Computed values

formula & system & theory & remark & harmonic wavenumber ν̃ of the highest-frequency guest mode in a rigid glass matrix [cm⁻¹] & harmonic wavenumber ν̃ of the 2nd highest guest mode in a rigid glass matrix [cm⁻¹] & harmonic vibrational frequency of the guest's 3rd highest mode with the glass atoms frozen [cm⁻¹] & 4th highest harmonic eigenfrequency of the guest with the glass immobilised [cm⁻¹] & 5th highest harmonic eigenfrequency of the guest with the glass immobilised [cm⁻¹] \\
\hline
SiO$_2$ (amorphous, ordinary density, from bond switching) & one CO molecule, at one cell's bottleneck, in a ring of 8 Si and 8 O atoms, centred 2.41 Å from the nearest atom of the undisturbed glass, closest contact C to O 2.49 Å, at the transition state & r²SCAN+rVV10 & the glass is a bond-switching model & 2150 & 340 & 250 & 210 & 180 \\
organosilicate glass (SiCOH) with two methyl groups to three Si (modelled as Si27C18O45H54) & one triplet O2 molecule, at one cell's bottleneck, centred 1.87 Å from the nearest atom of the undisturbed glass, closest contact O to H 2.54 Å, at the transition state & r²SCAN+rVV10 & the glass is a bond-switching model; the search can miss sites where the gas takes an electron or reacts; what the saddle joins is unconfirmed & 1630 & 110 & 80 & 70 & 60 \\